COOH* dissociation to COH* + O* at the (110) surface of tungsten by rev-vdW-DF2 → O–C distance in the transition state, breaking bond 1.67 Å, magnitude of the TS imaginary frequency with the slab atoms held fixed 325 cm^-1, net Bader charge of the adsorbate at the transition state -1.33 e, ΔZPE‡ (forward) -0.08 eV
decomposition of adsorbed cyclo[CH(O)CH2CH2CHCHCH] to adsorbed 1,3-cyclohexadiene and adsorbed O on Ru(10-15), chd: 1,3-cyclohexadiene by rev-vdW-DF2 → O–C distance in the transition state, breaking bond 1.86 Å, magnitude of the TS imaginary frequency with the slab atoms held fixed 410 cm^-1, net Bader charge of the adsorbate at the transition state -0.80 e, ΔZPE‡ (forward) -0.06 eV
HCOOH* → CHOH* + O* on Mo(110) already carrying 5.3 × 10¹⁴ Br adatoms/cm², surface cell area 1.12 nm² by rev-vdW-DF2 (remark: the barrier may be too high, as the path starts above the reactants' lowest state) → O–C distance in the transition state, breaking bond 1.67 Å, magnitude of the TS imaginary frequency with the slab atoms held fixed 205 cm^-1, net Bader charge of the adsorbate at the transition state -0.91 e, ΔZPE‡ (forward) -0.02 eV
reaction cyclo[CH(O)CHCHCHCH]* → (Cp)* + O* on Rh(111) precovered with 9.9 O per nm², surface cell area 1.01 nm² by rev-vdW-DF2 (remark: the layer rearranges into a higher form than its reference, and a lower one may exist; the search may have missed a lower arrangement of the layer) → O–C distance in the transition state, breaking bond 2.02 Å, magnitude of the TS imaginary frequency with the slab atoms held fixed 381 cm^-1, net Bader charge of the adsorbate at the transition state -0.38 e, ΔZPE‡ (forward) -0.09 eV
the reaction COOH* → COH* + O* on Ni(111) by rev-vdW-DF2 → O–C distance in the transition state, breaking bond 1.79 Å, magnitude of the TS imaginary frequency with the slab atoms held fixed 506 cm^-1, net Bader charge of the adsorbate at the transition state -0.82 e, ΔZPE‡ (forward) -0.09 eV